Calculations on SnGe3STeSe2 (Aem2) with GGA-PBEsol (remark: doubtful: the cells may differ in a second way, such as a distortion that only some of them made, so their differences needn't come from the stated change) yield a relative energy vs. the Pm ordering with 62% heteroatomic pairs of 11.67 meV/atom.